Computed values

HSE06 run on Sc2Se2S (space group Fddd) finished: computed band gap = 1.54 eV
r2SCAN run on silver hafnium telluride Ag4HfTe4 (space group No. 121) finished: magnetic moment = 0.00 μB per atom
r²SCAN+U run on barium copper fluoride Ba2CuF6 (space group No. 64) finished: formation energy = -3.46 eV per atom
AFQMC on cohesion (with the RPA's size correction) run on calcium magnesium silicide CaMgSi (space group No. 62) finished: cohesive energy by AFQMC = 3.16 eV per atom, share of the cohesive energy that comes from correlation = 41 %
r2SCAN run on InVO4 (space group Cmcm), (011) surface finished: surface energy = 0.72 J/m²
r2SCAN run on Y2MgZrO6 (space group P21/c) finished: density = 5.30 g/cm³, energy above competing phases = 51 meV/atom, cohesive energy = 6.89 eV/atom
r²SCAN+DMFT at 600 K with a fixed double counting run on intermetallic MnGa2 (space group No. 123) finished: magnetic ions' share of the states at the poorer edge of the gap by DMFT, taken as 0 if there is no gap or a wide band sets it = 0.00 %, mean lasting moment of the Mn atoms by DMFT = 2.53 μB
HSE06 run on Se2 Si1 (space group No. 14) finished: computed band gap = 3.25 eV; vs expt.: Se2 Si1 (phase not stated): band gap 2.4 eV
AFQMC on cohesion (with the RPA's size correction) run on B1 Nb1 O4 (space group No. 141) finished: cohesive energy by AFQMC = 6.81 eV per atom, share of the cohesive energy that comes from correlation = 37 %
r2SCAN run on BaCO3 (space group R-3c) finished: formation energy = -2.38 eV per atom; vs expt.: BaCO3 (witherite, Pnma): formation enthalpy -1216.3 kJ/mol (298 K)
r2SCAN run on CsTb2CuSe4 (space group Cmcm) finished: volume = 27.5 Å³ per atom
r²SCAN+U run on scandium vanadium oxide ScV2O6 (space group No. 8) (remark: the magnetic order is undecided) finished: largest atomic moment = 0.69 μB, magnetisation = 0.10 T, lead of parallel spins over the best other order = 0.0 meV per magnetic atom
r²SCAN+U run on cesium cobalt oxide CsCo3O6 (space group No. 12) finished: bulk modulus = 70 GPa
r2SCAN run on AlZr4N3 (space group Pm-3m) finished: bulk modulus = 182 GPa
r²SCAN+U run on double perovskite Sr2CuTeO6 finished: magnetic moment = 0.00 μB per atom
r2SCAN run on K6Si2OS6 (space group P21/c) finished: magnetic moment = 0.00 μB per atom